Computed values

| Crystal | Case | Method | Remark | Result |
|---|---|---|---|---|
| NH2/NH-terminated amorphous Si3N4 (4.3 NH2/nm², 4.3 NH/nm²) | tricarbonyl(cycloheptatriene)molybdenum adsorbed on a full inhibitor layer of acetic acid (bound by AcOH + NH2* → C2H3O2* + NH3; 4.3 per nm²), in-plane cell area 1.16 nm² | transition-state theory on rev-vdW-DF2//r²SCAN+rVV10 | not checked against measurements; one patch of a glass that a learned potential made; the slab has a lower form; with estimated vibrations | Arrhenius desorption activation energy of the intact molecule at 250 °C 0.65 eV; log10[k_des,mol (s⁻¹)] at 150 °C 10.2; log10[k_des,mol (s⁻¹)] at 250 °C 11.7; log10[k_des,mol (s⁻¹)] at 350 °C 12.7 |
| SiOCH model surface of methylated a-SiO2 (2.8 Si-CH3/nm², 1.4 OH/nm²) | PH3 adsorbed, in-plane cell area 1.45 nm² | transition-state theory on optB88-vdW//r²SCAN+rVV10 | not checked against measurements; one patch of a glass that a learned potential made; the slab may have a lower form | Arrhenius desorption activation energy of the intact molecule at 250 °C 0.39 eV; log10[k_des,mol (s⁻¹)] at 150 °C 9.8; log10[k_des,mol (s⁻¹)] at 250 °C 10.7; log10[k_des,mol (s⁻¹)] at 350 °C 11.3; log10[k_des,mol (s⁻¹)] at 450 °C 11.7 |
| amorphous HfO2 with 6.7 OH per nm² | (cyclopentadienyl)tris(dimethylamido)hafnium adsorbed on a full inhibitor layer of butyl(dimethylamino)dimethylsilane (bound by SiMe2(nBu)(NMe2) + H* → SiC6H15* + C2H7N; 2.5 per nm²), 1.19 nm² cell | transition-state theory on r²SCAN+rVV10 | not checked against measurements; one patch of a glass that a learned potential made; with estimated vibrations | Arrhenius desorption activation energy of the intact molecule at 250 °C 0.64 eV; log10(A_des / s⁻¹) for molecular desorption at 250 °C 19.1; log10[k_des,mol (s⁻¹)] at 150 °C 11.5; log10[k_des,mol (s⁻¹)] at 250 °C 13.0 |
| clean W(110) surface | bis(ethylbenzene)molybdenum adsorbed on a full inhibitor layer of 3-hexyne (bound by hexyne → C6H9* + ½ H2; 3.4 per nm²), in-plane cell area 1.48 nm² | transition-state theory on rev-vdW-DF2//r²SCAN+rVV10 | not checked against measurements; a structure isn't fully relaxed; with estimated vibrations | Arrhenius desorption activation energy of the intact molecule at 250 °C 0.64 eV; log10[k_des,mol (s⁻¹)] at 150 °C 10.8; log10[k_des,mol (s⁻¹)] at 250 °C 12.3 |